With r2SCAN+rVV10, we obtain for substitutional Br on the S site in stibnite (S3Sb2) (Wyckoff 4c, CN = 3 (Sb), d_avg = 2.75 Å) a Bader charge of the Br atom (defect charge +1) of -0.54 e and a Bader charge of the Br atom (defect charge -1) of -0.55 e.